Calculated properties

Cs2CdSn [P42/m]
functional: r²SCAN+rVV10
formation energy per atom: -0.25 eV atom⁻¹

Sn5Ge [Ccce]
functional: HSE06 hybrid DFT
computed direct gap E_g^dir: 0.55 eV

tetragonal Ta2Se [P4/nmm, tetragonal]
functional: r2SCAN meta-GGA
crystal density: 12.50 g/cm3
energy relative to competing phases: 6 meV/atom
atomisation energy per atom: 6.67 eV atom⁻¹
electronic density of states at the Fermi level N(E_F): 0.68 per eV per atom

Ni4TaNb4Sb3O24 [P-1]
functional: r²SCAN+U
crystal density: 6.27 g/cm3
energy relative to competing phases: 12 meV/atom

Y5SiS4 [I4/m]
functional: r2SCAN meta-GGA
magnetic moment: 0.00 μ_B/atom

triclinic CuCdGe3As5 [P1, triclinic], temperature: 300
functional: Boltzmann equation in the hybrid HSE06
mean ratio of phonon linewidth to phonon frequency at room temperature from the Boltzmann equation with HSE06 force constants: 1.11 %
coherence fraction κ_C/κ_L at room temperature (HSE06, BTE): 1.37 %

AuS [I41/a]
functional: HSE06 hybrid DFT
computed direct gap E_g^dir: 1.28 eV

monoclinic Zr5Al2SiN [C2/m, monoclinic]
functional: r2SCAN meta-GGA
magnetic moment: 0.00 μ_B/atom

triclinic La2Zr3O9 [P-1, triclinic]
functional: HSE06 hybrid DFT
computed direct gap E_g^dir: 5.44 eV
computed band gap in the presence of spin-orbit coupling: 5.37 eV

rhombohedral BiAsSe2 [R-3m, rhombohedral]
functional: GGA-PBEsol
bulk elastic modulus: 55 GPa

tetragonal ScFeCo4ZnGa [I41md, tetragonal]
functional: GGA-PBEsol
formation energy per atom: -0.23 eV atom⁻¹

trigonal Zn4Ta2O9 [P-3c1, trigonal]
functional: r²SCANh
magnetic moment: 0.00 μ_B/atom

tetragonal InSnTe2 [P4/mmm, tetragonal]
functional: r²SCAN+rVV10
magnetic moment: 0.00 μ_B/atom

triclinic sodium orthostannate (Na4SnO4) [P-1, triclinic]
functional: r2SCAN meta-GGA
formation energy per atom: -1.71 eV atom⁻¹

triclinic Cs5NiO2(O2)2 [P-1, triclinic]
functional: r²SCAN+U
crystal density: 4.56 g/cm3
energy relative to competing phases: 12 meV/atom

trigonal Sc3Al17N17 [P3m1, trigonal]
functional: r²SCAN, for the best-conducting or the mean polarisation
remark: above a zero of ε1 at 1.35 eV that is too damped to count
lowest plasmon energy (best-conducting or mean polarization): 20.77 eV

monoclinic VWO4 [Pc, monoclinic]
functional: r²SCAN+U
computed bandgap energy: 1.04 eV

delafossite CuRhO2, temperature: 600, bands: hse06, carriers: holes, doping: 21
functional: strained cells' stresses (r²SCAN)
input longitudinal modulus for the AMSET calculation: 249 GPa

cubic Cs2Si2Te2S3 [P213, cubic]
functional: r²SCAN+rVV10
G: 4 GPa
elastic modulus: 10 GPa

monoclinic InGa2Al10Sb11As2 [C2, monoclinic]
functional: r2SCAN meta-GGA
magnetic moment: 0.00 μ_B/atom

trigonal CaMgTe2 [P-3m1, trigonal], (20-21)-oriented surface
functional: r²SCAN+rVV10
surface energy σ: 0.62 J m⁻²

rhombohedral TiTaRu4AlSi [R3m, rhombohedral]
functional: HSE06 hybrid DFT
computed bandgap energy: 0.59 eV

monoclinic K2PrSbS4 [C2, monoclinic]
functional: r2SCAN meta-GGA
bulk elastic modulus: 36 GPa

cubic BiRhTe [P213, cubic]
functional: r²SCAN+rVV10
atomic volume: 23.3 A^3/atom